DFT results

orthorhombic Ti2CrCoPt2Al2 [Pmmm, no. 47] by AM05 -> magnetic moment 0.06 μB/atom
RbPrSe2 [R-3m], at 1.5 GPa by r2SCAN -> magnetic moment 0.50 μB/atom
ScTiCu [Cmmm] by PBEsol (remark: doubtful) -> magnetic moment 0.06 μB/atom
CrCo4Ga3 [P4/mmm], at 12 GPa by TASK -> magnetic moment 0.52 μB/atom [observed: CoCr0.25Ga0.75 (alloy) at ambient pressure: saturation moment per atom 0.35 μB (0 K, quenched, bulk magnetic measurements)]